Task: estimate the DFT-HSE06 result for zirconium-site titanium neighboring interstitial oxygen (Ti_Zr–Oᵢ) in monoclinic zirconia (charge -1, spin 1/2, about C1 symmetry, nucleus: Zr with 8 O at 2.07 to 2.36 Å, 2.2 Å from the atom with the most spin) (remark: this charge is never the stable one; the isotropic part is numerically unsure by about 3 MHz; the isotropic part lacks core polarization).
Answer: principal ⁹¹Zr hyperfine value (smallest in size) 11.1 MHz, principal ⁹¹Zr hyperfine value (middle in size) 12.1 MHz and principal ⁹¹Zr hyperfine value (largest in size) 13.2 MHz

Task: estimate the DFT-HSE06 result for silicon-site aluminum neighboring oxygen-site nitrogen (AlSi–NO) in zircon (ZrSiO₄) (charge +3, spin 1/2, about C1 symmetry, nucleus: Zr with 8 O at 2.02 to 2.44 Å, 3.31 Å from the atom with the most spin) (remark: the isotropic part is numerically unsure by about 3 MHz; the isotropic part lacks core polarization).
Answer: principal ⁹¹Zr hyperfine value (smallest in size) -10.4 MHz, principal ⁹¹Zr hyperfine value (middle in size) -10.7 MHz and principal ⁹¹Zr hyperfine value (largest in size) -20.1 MHz

Task: estimate the DFT-HSE06 result for hafnium-site scandium (ScHf) in HZO (Pc) (polar orthorhombic phase, Hf and Zr in alternate (001) planes, charge 0, spin 1/2, about C1 symmetry, nucleus: Zr with 7 O at 2.02 to 2.27 Å, 2.27 Å from the atom with the most spin) (remark: a lower, rearranged state exists; the isotropic part is numerically unsure by about 3 MHz; the isotropic part lacks core polarization).
Answer: principal ⁹¹Zr hyperfine value (smallest in size) 7.99 MHz, principal ⁹¹Zr hyperfine value (middle in size) 8.12 MHz and principal ⁹¹Zr hyperfine value (largest in size) 8.84 MHz

Task: estimate the DFT-HSE06 result for hafnium-site zirconium neighboring a hydrogen interstitial (Zr_Hf–Hᵢ) in m-hafnium oxide (charge 0, spin 1/2, about C1 symmetry, nucleus: Zr with 7 O at 2.14 to 2.25 Å and 1 H at 2.34 Å, part of the defect and with the most spin) (remark: hardly checked against measurements for such a metal; this charge is never the stable one; much of the isotropic part may be the PAW potential's error; the isotropic part is numerically unsure by about 3 MHz; the orbital term is left out, and may be large; the isotropic part lacks core polarization).
Answer: principal ⁹¹Zr hyperfine value (smallest in size) 54.0 MHz, principal ⁹¹Zr hyperfine value (middle in size) 86.7 MHz and principal ⁹¹Zr hyperfine value (largest in size) 108 MHz